According to r2SCAN+U, CaV₂O(PO₄)₂ (Pnma) (absolute temperature 600 K) has a median MFP of heat-carrying phonons of 1.5 nm, a median v_g (heat carriers) of 2.5 km/s and a median phonon lifetime (heat-carrying modes) of 0.63 ps.

At the r2SCAN+rVV10 level, Ba₄HfS₆ (R3̄c) (absolute temperature 600 K) shows an a-axis lattice thermal conductivity of 0.86 W m⁻¹ K⁻¹, a κ_L along b of 0.86 W m⁻¹ K⁻¹ and a c-axis lattice thermal conductivity of 1.1 W m⁻¹ K⁻¹.

According to r2SCAN+rVV10, Ba8Te4Se3S (R-3m) has a mean Ba on-site force constant of 63 N/m, a mean Te on-site force constant of 61 N/m, a mean Se on-site force constant of 55 N/m and a mean S on-site force constant of 46 N/m.

According to r2SCAN, ThAu2Al2 (P4/nmm) has an energy of the highest-frequency phonon mode of 42 meV.

At the r2SCAN level, BaMg₂Al₂N₄ (Cm) shows an rms displacement of Ba along the a axis at 298 K of 0.075 Å, a b-axis RMS displacement of Ba at 298 K of 0.072 Å, an rms thermal displacement of Ba atoms parallel to c at 298 K of 0.078 Å, an rms displacement of Mg along the a axis at 298 K of 0.073 Å, a b-axis RMS displacement of Mg at 298 K of 0.064 Å and an rms thermal displacement of Mg atoms parallel to c at 298 K of 0.074 Å.

According to r2SCAN+rVV10, 2H-niobium diselenide (P6₃/mmc) has an α_a (300 K) of 7.2 10⁻⁶/K, a coefficient of linear thermal expansion (CLTE) parallel to b at 300 K of 7.2 10⁻⁶/K and a c-axis CTE at 300 K of 12.2 10⁻⁶/K.

At the r2SCAN level, CdSO₄ (cadmium sulfate) (Cmcm) shows a one-dimensional root-mean-square displacement of oxygen at 0 K of 6.4 pm, a one-dimensional root-mean-square displacement of oxygen at 300 K of 12.1 pm, a one-dimensional root-mean-square displacement of sulfur at 0 K of 4.3 pm, a one-dimensional root-mean-square displacement of sulfur at 300 K of 8.7 pm, a one-dimensional root-mean-square displacement of cadmium at 0 K of 4.2 pm and a one-dimensional root-mean-square displacement of cadmium at 300 K of 10.7 pm.

At the r2SCAN + spin-orbit coupling level, Rb₄OBr₂ (I4/mmm) (remark: The undoped crystal's own electrons and holes change the coefficient by 10 μV/K or more up to 10¹⁹ per cm³ at 900 K, and the second set's often at heavier doping and lower temperature too. Those values hang on the gap, and on giving electrons and holes the same relaxation time. r2SCAN usually makes a gap too narrow. HSE06 gives these bands a gap of 1.71 eV) shows an intrinsic conductivity per unit relaxation time (σ/τ) at T = 600 K of 0.0014 ×10¹⁸ per Ω m s and an intrinsic conductivity per unit relaxation time (σ/τ) at T = 900 K of 0.046 ×10¹⁸ per Ω m s.

At the r2SCAN and HSE06 level, Gd₂NCl₃ (Pbcn) shows a frequency of the strongest IR mode of 400 cm^-1, an I_IR of the strongest band of 1532 km/mol, an infrared intensity sum of 3599 km/mol and a max. polar LO freq. of 579 cm^-1.

According to r2SCAN + spin-orbit coupling, hole transport in cubic cesium calcium bromide has a (PF/τ)_max (300 K) of 18 ×10¹⁰ W/(m K² s), a (PF/τ)_max (600 K) of 38 ×10¹⁰ W/(m K² s) and a (PF/τ)_max (900 K) of 49 ×10¹⁰ W/(m K² s).

According to r2SCAN, Cu₂GeO₃ (Cc) has a root-mean-square displacement of Cu along one axis at 0 K of 0.055 Å, a root-mean-square displacement of Ge along one axis at 0 K of 0.040 Å and a root-mean-square displacement of O along one axis at 0 K of 0.061 Å.

At the r2SCAN+rVV10 and r2SCAN level, Hf(H₂PO₄)(PO₄)·2H₂O (P2₁) shows a 46 component of the elastic stiffness tensor in Voigt notation of 2.8 GPa.